{"formula": "Ti2Co2Cu2GaAl", "sg": "P-4m2", "xc": "DFT (LDA)", "N(E) within ~0.4 eV of E_F [states/eV per atom]": 0.774}
{"formula": "CoPdNi5", "sg": "R3m", "case": "(11-20) surface, 5.0 Å film", "xc": "DFT-PBEsol", "work function Φ [eV]": 4.63}
{"formula": "CsNiC3N3S3", "sg": "P2_1/c", "case": "neutral vacancy on the carbon sublattice (site 3 of 3), 44-atom supercell", "xc": "DFT-PBEsol", "calculated energy of the lowest unoccupied state relative to the highest occupied state [eV]": 0.131}
{"formula": "IrPdNi2Si2", "sg": "P4mm", "case": "neutral palladium-on-iridium antisite, 24-atom cell, μ_i = μ_i(pure element)", "xc": "DFT (LDA)", "remark": "doubtful: it includes the strain energy of another functional's geometry", "formation enthalpy [eV]": -0.71}